DFT results

RPBE//rev-vdW-DF2 predicts that the reaction Rh(chd)* + O* → Rh(cyclo[CH2CHCHCHCHCH])* + OH* on Rh(211) (chd: 1,3-cyclohexadiene) (remark: this method puts whole depositions too far uphill) has a reaction energy (each species adsorbed separately) of -0.45 eV.
HSE06-D3(BJ)//r²SCAN+rVV10 gives the reaction TiBr4 → TiBr3* + Br* (opening one of the surface's Si-Si bonds) on silicon (100) surface, 2×1 dimer reconstruction, with one hydrogen atom on each dimer atom (supercell area of 1.18 nm²) (remark: not checked against measurements) a reaction energy (from the separated reactants to the adsorbed products) of -0.02 eV.
PBE0-D3(BJ) on r²SCAN+rVV10 geometries predicts that the reaction Si-CH3 + HCl → Si-Cl + CH4 of one molecule with one Si-CH3 bond in Si<sub>30</sub>C<sub>10</sub>O<sub>55</sub>H<sub>30</sub> model of organosilicate glass (SiCOH) with a methyl-to-silicon ratio of 1:3 (attack on Si bonded to 3 O and 1 C, cleaving one typical 1.83 Å bond to C that carries 3 H and 1 Si, at 109°, 111° and 112° to that bond) (remark: the same calculation in r2SCAN+rVV10 missed its lab check on reaction energies; the glass is a bond-switching model) has a reaction energy (from the free gas and the empty glass, with the by-product removed to the gas, negative if favourable) of -0.97 eV.
rev-vdW-DF2 gives the decomposition of surface-bound N<sub>2</sub>H<sub>4</sub> to surface-bound NH<sub>2</sub>NH and H on Mo(110) with 1.7 coadsorbed (CH<sub>3</sub>)<sub>3</sub>CN per nm² (A = 1.75 nm²) (remark: not checked against measurements) a reaction energy (each species adsorbed separately) of -1.35 eV.
rev-vdW-DF2//r²SCAN+rVV10 gives the reaction Sb (adatom) + As (top layer) → Sb (top layer) + As (adatom) (an adatom's exchange into the top layer) on InAs(110) surface without adsorbates (surface supercell of 1.57 nm²) (remark: not checked against measurements) a reaction energy of 0.35 eV.
ωB97M-V//r²SCAN+rVV10 gives the reaction Mo(CO)6 → Mo(CO)5* + CO at a full inhibitor layer of ethanethiol (bound by EtSH + OH* → C2H5S* + H2O; 4.5 per nm²) on a-Al<sub>2</sub>O<sub>3</sub> with an OH site density of 7.2 sites/nm² (supercell area of 1.11 nm²) (remark: not checked against measurements; one patch of a glass that a learned potential made; the slab has a lower form) a reaction energy (from the separated reactants to the adsorbed products) of 1.85 eV and a reaction energy (from the separated reactants to the separated products) of 1.89 eV.
optB88-vdW//r²SCAN+rVV10 predicts that the reaction [C2H3O2]* + Hf(MeCp)2Me2 → Me* + [C2H3O2]Hf(MeCp)2Me (Hf(MeCp)2Me2 = dimethylbis(methylcyclopentadienyl)hafnium) at a full inhibitor layer of acetic acid (bound by AcOH + OH* → C2H3O2* + H2O; 3.4 per nm²) on a-SiO<sub>2</sub> with an OH site density of 4.1 sites/nm² (supercell area of 1.45 nm²) (remark: not checked against measurements; one patch of a glass that a learned potential made; the separated products may be too high; the slab has a lower form) has a reaction energy (from the separated reactants to the separated products) of -0.36 eV.
rev-vdW-DF2 gives the reaction Me-amd* + O* → CH3NC(CH3)NCH2* + OH* on Ru(10-11) (Me-amd: N,N'-dimethylacetamidinate) (remark: not checked against measurements) a reaction energy (each species adsorbed separately) of 0.26 eV.
optB88-vdW//rev-vdW-DF2 predicts that *Ta(NH<sub>3</sub>)I<sub>2</sub> → *Ta(NH<sub>2</sub>)(HI)I on ε-TaN(10-11) (N-terminated) (remark: this method puts whole depositions too far uphill) has a reaction energy (each species adsorbed separately) of 1.33 eV.
RPBE//rev-vdW-DF2 gives the detachment of the N,N'-dimethylacetamidinate ligand from Al(Me-amd)I* to form AlI* + Me-amd* on IrAl(110) with a mixed Al–Ir top layer (Me-amd: N,N'-dimethylacetamidinate) (remark: this method puts whole depositions too far uphill) a reaction energy (each species adsorbed separately) of 0.64 eV.
RPBE//r²SCAN+rVV10 gives the etch step HCl(g) → Cl (on 1 Ti) + H (on 1 O) (HCl splitting its H-Cl bond, starting over Ti and O) on bare rutile TiO2(110) (1.15 nm² cell) (remark: not checked against measurements; sensitive to the slab's thickness) a reaction energy (from the separated reactants to the product) of -0.72 eV.
optB88-vdW//rev-vdW-DF2 gives the reaction CH2NH* → CH2* + NH* on Cu(111) (remark: not checked against measurements) a reaction energy (each species adsorbed separately) of 0.93 eV.
rev-vdW-DF2 predicts that the reaction cyclo[CH2CHCHCHCH2CHCHCH]* → cyclo[CH2CHCHCHCHCHCHCH]* + H* on Al-terminated θ-CuAl2(001) (remark: not checked against measurements) has a reaction energy (each species adsorbed separately) of 0.44 eV.
PBE0-D3(BJ) on r²SCAN+rVV10 geometries predicts that the reaction Hf-O + H2O → Hf-OH + H-O of one molecule with one Hf-O bond in Hf<sub>2</sub>Si<sub>2</sub>O<sub>5</sub>N<sub>2</sub> (amorphous) (for one 2.02 Å bond between the attacked Hf (bound to 3 O, 2 N) and the leaving O (bound to 3 Hf, at 122° and 133° to the bond), selected for a low-energy transition state) (remark: the same calculation in r2SCAN+rVV10 missed its lab check on reaction energies; a learned potential made the glass; other bonds change too; the search is unsure in glasses with a metal; the attacked bond doesn't fully break) has a reaction energy (from the free gas and the empty glass, negative if favourable) of -1.94 eV.
r²SCAN+rVV10 gives the reaction C6H13S* + H2 → HexSH + H* at a full inhibitor layer of hexanethiol (bound by HexSH → C6H13S* + ½ H2; 6.1 per nm²) on clean (110) facet of W (supercell area of 1.48 nm²) (remark: this method missed its lab check on layers' densities and losses; the reference surface relaxed to a lower form) a reaction energy (from the separated reactants to the separated products) of 2.20 eV.
optB88-vdW//rev-vdW-DF2 predicts that the elementary step cyclo[CH(SiH)CHCHCHCH]* → cyclo[CH(Si)CHCHCHCH]* + H* over Si-terminated MoSi<sub>2</sub>(112) (tetragonal phase) (remark: not checked against measurements; the surface itself rearranges) has a reaction energy (each species adsorbed separately) of -0.04 eV.